First-principles data

- SiN2 (space group Pa-3), -1.2% uniaxial strain along [001]: r2SCAN+rVV10 (remark: doubtful) orientationally averaged effective hole mass (harmonic average) 0.709 m_e
- MnSn2Te2F2 (space group P-4m2, tetragonal): DFT-PBEsol (remark: doubtful: the gap is so narrow that the bands may be inverted) orientationally averaged effective hole mass (harmonic average) 0.611 m_e
- Hf3Ba4O10 (space group I4/mmm, tetragonal): DFT-r2SCAN (remark: doubtful) orientationally averaged effective hole mass (harmonic average) 1.568 m_e
- Al5B2P2As5 (space group R3m, rhombohedral), (0001)-plane biaxial strain: +2%: SCAN orientationally averaged effective hole mass (harmonic average) 0.292 m_e
- Ca2SeF2 (space group P-3m1, trigonal), keeping the Ca2SF2 lattice: DFT-r2SCAN (remark: doubtful) orientationally averaged effective hole mass (harmonic average) 0.875 m_e
- Li2Ta2Se3S (space group P3m1): MS-B86bl orientationally averaged effective hole mass (harmonic average) 0.694 m_e
- TaScN2O (space group P4mm, tetragonal), P = 10 GPa: DFT-PBEsol (remark: doubtful) orientationally averaged effective hole mass (harmonic average) 0.417 m_e
- CI3F (space group Pnma, orthorhombic), P = 4.5 GPa: r2SCAN+rVV10 orientationally averaged effective hole mass (harmonic average) 0.779 m_e
- C6H2Br2N2O (space group P212121), at 2 GPa: rev-vdW-DF2 (remark: doubtful) orientationally averaged effective hole mass (harmonic average) 7.239 m_e
- Hg4MgS5 (space group P6_3mc, hexagonal): DFT-r2SCAN (remark: doubtful: the gap is so narrow that the bands may be inverted) orientationally averaged effective hole mass (harmonic average) 0.222 m_e
- brownmillerite barium indate, uniaxial [010] strain of +2%, laterally clamped: DFT-PBEsol (remark: doubtful) orientationally averaged effective hole mass (harmonic average) 0.759 m_e
- Sr3Si2O7 (space group I4/mmm): DFT-r2SCAN orientationally averaged effective hole mass (harmonic average) 1.268 m_e
- C10H14O4Pt (space group P-1, triclinic), P = 4 GPa: r2SCAN+D3(BJ) (remark: doubtful: two programs disagree under rVV10) orientationally averaged effective hole mass (harmonic average) 1.423 m_e
- CdLi2GeSe2Te2 (space group Fmm2, orthorhombic): DFT-r2SCAN (remark: doubtful) orientationally averaged effective hole mass (harmonic average) 0.738 m_e
- Ga2AlIn2P4As (space group Cm, monoclinic), -2.4% strain applied along the [100] axis: DFT-PBEsol orientationally averaged effective hole mass (harmonic average) 0.314 m_e, energy relative to the unstrained structure 4.922 meV/atom, σ_uniaxial (tensile > 0) -2.866 GPa
- YLuAl2O6 (space group P-3m1), +2% uniaxial strain along [1-100]: DFT-PBEsol orientationally averaged effective hole mass (harmonic average) 1.202 m_e, energy relative to the unstrained structure 2.427 meV/atom, σ_uniaxial (tensile > 0) 3.533 GPa